| Compound | Symmetry | Case | Functional | Density of states within about 0.2 eV of the Fermi level [states/eV per atom] | Mean Fermi velocity [10⁵ m/s] | Largest spin moment on one atom [μB] |
|---|---|---|---|---|---|---|
| RuIr intermetallic | Pm-3m | lattice parameters set to RuAl values | DFT (LDA) | 2.078 | 3.001 | 0.000 |